## hydroxylated α-Al2O3(0001) surface (15.3 bridging OH nm⁻²), reaction O-H* + ZrCp(NMe2)3 → O-Zr(C5H5)(NMe2)2* + HNMe2 (first ligand exchange), 1.37 nm² surface cell
RPBE//r²SCAN+rVV10 results
remark: r2SCAN+rVV10 missed its lab check on barriers; includes a rearrangement after desorption
overall barrier (largest rise from any state to a later one, desorption included): 2.56 eV